Task: estimate the optB88-vdW result for Ti4Ru3Al (Pmmm).
Answer: density of electronic states g(E) within roughly 0.2 eV on either side of the Fermi level 0.514 states/eV per atom

Q: What does PBEsol give for Sn2V2CGe3 (Pmm2) (constrained to the Sn2Si2CGe3 lattice)?
A: The density of electronic states g(E) within roughly 0.2 eV on either side of the Fermi level is 0.783 states/eV per atom, the spin polarisation near the Fermi level is 23.91 % and the maximum local spin moment is 0.799 Bohr magnetons.

Q: What does LDA give for Co4Ni5 (I4/mmm)?
A: The density of electronic states g(E) within roughly 0.2 eV on either side of the Fermi level is 1.056 states/eV per atom, the spin polarisation near the Fermi level is -67.68 % and the maximum local spin moment is 1.579 Bohr magnetons.

Task: estimate the r2SCAN+SOC result for Sc2HfNbO (P4/mmm).
Answer: density of electronic states g(E) within roughly 0.2 eV on either side of the Fermi level 0.751 states/eV per atom

Q: What does LDA give for Co3Ga2Ge (Cmmm)?
A: The density of electronic states g(E) within roughly 0.2 eV on either side of the Fermi level is 0.512 states/eV per atom, the spin polarisation near the Fermi level is 31.14 % and the maximum local spin moment is 0.500 Bohr magnetons.

Task: estimate the HSE06 result for RuRh2Pt (I-4m2).
Answer: density of electronic states g(E) within roughly 0.2 eV on either side of the Fermi level 0.883 states/eV per atom and ⟨v_F⟩ 5.837 10⁵ m/s

Q: What does MS-PBEl give for Zr2CoSi2 (C2/m) (-0.8% uniaxial strain along [010])?
A: The density of electronic states g(E) within roughly 0.2 eV on either side of the Fermi level is 0.686 states/eV per atom.

Q: What does HSE06 give for SrZn4Si3 (P4/mmm) (constrained to the CaZn4Si3 lattice)?
A: The density of electronic states g(E) within roughly 0.2 eV on either side of the Fermi level is 0.131 states/eV per atom.

Q: What does LDA give for LiAgIn2 (Fm-3m)?
A: The density of electronic states g(E) within roughly 0.2 eV on either side of the Fermi level is 0.306 states/eV per atom and the ⟨v_F⟩ is 12.63 10⁵ m/s.

Q: What does LDA give for rhombohedral perovskite LaCuO3?
A: The density of electronic states g(E) within roughly 0.2 eV on either side of the Fermi level is 0.270 states/eV per atom.

Task: estimate the AM05 result for Sc2HfC2 (Immm).
Answer: density of electronic states g(E) within roughly 0.2 eV on either side of the Fermi level 0.433 states/eV per atom

Task: estimate the HISS result for BaPt2As (I-42d) (-1% uniaxial deformation along [110]) (remark: doubtful).
Answer: density of electronic states g(E) within roughly 0.2 eV on either side of the Fermi level 0.186 states/eV per atom

Q: What does r2SCAN give for Co8Sn (I4/mmm)?
A: The density of electronic states g(E) within roughly 0.2 eV on either side of the Fermi level is 0.648 states/eV per atom, the spin polarisation near the Fermi level is -52.38 % and the maximum local spin moment is 1.871 Bohr magnetons.

Q: What does AM05 give for SrCaZnGa (Amm2)?
A: The density of electronic states g(E) within roughly 0.2 eV on either side of the Fermi level is 0.747 states/eV per atom and the ⟨v_F⟩ is 3.744 10⁵ m/s.

Q: What does LDA give for La3In2Ga (P-3m1)?
A: The density of electronic states g(E) within roughly 0.2 eV on either side of the Fermi level is 0.670 states/eV per atom.

Q: What does r2SCAN+rVV10 give for ZrNbMn2 (P4/mmm)?
A: The density of electronic states g(E) within roughly 0.2 eV on either side of the Fermi level is 0.614 states/eV per atom, the ⟨v_F⟩ is 4.586 10⁵ m/s, the spin polarisation near the Fermi level is -51.41 % and the maximum local spin moment is 0.615 Bohr magnetons.

Task: estimate the HSE06 result for MgSc2Zn (Fm-3m).
Answer: density of electronic states g(E) within roughly 0.2 eV on either side of the Fermi level 0.700 states/eV per atom, ⟨v_F⟩ 3.413 10⁵ m/s, arithmetic mean of the Voigt and Reuss shear moduli 39.96 GPa, polycrystalline Young's modulus (Hill) 98.82 GPa, c11 87.67 GPa and c12 49.95 GPa

Task: estimate the SCAN result for RuRhP (F-43m).
Answer: density of electronic states g(E) within roughly 0.2 eV on either side of the Fermi level 0.917 states/eV per atom and ⟨v_F⟩ 4.931 10⁵ m/s

Q: What does AM05 give for SrAgIn (Imm2)?
A: The density of electronic states g(E) within roughly 0.2 eV on either side of the Fermi level is 0.562 states/eV per atom.

Task: estimate the r2SCAN result for TiMoCN (P4mm) (constrained to the TiNbCN lattice).
Answer: density of electronic states g(E) within roughly 0.2 eV on either side of the Fermi level 0.591 states/eV per atom

Task: estimate the optB88-vdW result for Sr2Pd3In (R-3m).
Answer: density of electronic states g(E) within roughly 0.2 eV on either side of the Fermi level 0.438 states/eV per atom

Task: estimate the optB88-vdW result for Nb3VSi2C2 (P3m1) (constrained to the Nb3VGa2C2 lattice).
Answer: density of electronic states g(E) within roughly 0.2 eV on either side of the Fermi level 0.585 states/eV per atom

Q: What does optB86b-vdW give for TiNbGaAl (Pmmm) (+1% biaxial strain in the (100) plane)?
A: The density of electronic states g(E) within roughly 0.2 eV on either side of the Fermi level is 0.541 states/eV per atom, the ⟨v_F⟩ is 4.925 10⁵ m/s, the strain energy is 0.927 meV/atom and the mean in-plane stress σ_∥ (positive = tensile) is 1.020 GPa.

Q: What does PBEsol give for WMnNiAl (F-43m)?
A: The density of electronic states g(E) within roughly 0.2 eV on either side of the Fermi level is 1.155 states/eV per atom, the ⟨v_F⟩ is 2.520 10⁵ m/s, the arithmetic mean of the Voigt and Reuss shear moduli is 50.83 GPa, the polycrystalline Young's modulus (Hill) is 142.5 GPa, the c11 is 257.2 GPa and the c12 is 234.2 GPa.

Task: estimate the HSE06 result for ZrPdSi (P-62m).
Answer: density of electronic states g(E) within roughly 0.2 eV on either side of the Fermi level 0.307 states/eV per atom

Task: estimate the MS2 result for BaMgGa2Al (I-4m2).
Answer: density of electronic states g(E) within roughly 0.2 eV on either side of the Fermi level 0.355 states/eV per atom

Q: What does AM05 give for YZrZn4 (F-43m) (constrained to the YZrAl4 lattice)?
A: The density of electronic states g(E) within roughly 0.2 eV on either side of the Fermi level is 1.257 states/eV per atom.

Task: estimate the PBEsol result for Rh3AsP (I212121) (+2.4% (100) biaxial strain).
Answer: density of electronic states g(E) within roughly 0.2 eV on either side of the Fermi level 0.507 states/eV per atom, strain energy 16.49 meV/atom and mean in-plane stress σ_∥ (positive = tensile) 7.429 GPa

Task: estimate the HSE06 result for ZrNiCuSi2 (I-4m2) (+2.4% uniaxial deformation along [100]).
Answer: density of electronic states g(E) within roughly 0.2 eV on either side of the Fermi level 0.200 states/eV per atom, strain energy 4.920 meV/atom and uniaxial normal stress (compression negative) 4.904 GPa

Q: What does LDA give for TaWN (P4/nmm)?
A: The density of electronic states g(E) within roughly 0.2 eV on either side of the Fermi level is 0.242 states/eV per atom.

Q: What does HSE06 give for CaMgYWO6 (Cm)?
A: The density of electronic states g(E) within roughly 0.2 eV on either side of the Fermi level is 0.237 states/eV per atom.

Q: What does LDA give for TiMoGe4 (F222)?
A: The density of electronic states g(E) within roughly 0.2 eV on either side of the Fermi level is 0.519 states/eV per atom.